orthorhombic F2OPt (Cmc21) by r2SCAN+D4 -> crystal density 8.68 g/cm3
m-HfO2 by PBE -> crystal density 9.85 g/cm3, energy relative to competing phases -350 meV per atom, E_coh 7.68 eV per atom [measured: density 10.108 g/cm³ (monoclinic, baddeleyite type, 298 K, X-ray density), cohesive energy 7.6959 eV per atom (monoclinic, 0 K)]
tetragonal BaBeO2 (I4/mcm) by r2SCAN+rVV10 -> crystal density 4.79 g/cm3, E_coh 5.68 eV per atom
Sr2Ca2Mn3O9 (Imm2) by r2SCAN -> crystal density 4.77 g/cm3, energy relative to competing phases 40 meV per atom, E_coh 5.36 eV per atom
SrLu2BeO5 (I4/mcm), no spin by r2SCAN -> crystal density 8.64 g/cm3, E_coh 6.62 eV per atom
cubic BH4Li (F-43m) by r2SCAN+rVV10 -> crystal density 0.79 g/cm3, E_coh 3.19 eV per atom [measured: BH4Li (orthorhombic, Pnma): density 0.66 g/cm³]
tetragonal ordered In0.5Al0.5P (I-42d) by r2SCAN+rVV10 -> crystal density 3.72 g/cm3, E_coh 3.91 eV per atom
hexagonal Nb3S6Sc (P6322) by r2SCAN -> crystal density 4.52 g/cm3, E_coh 5.71 eV per atom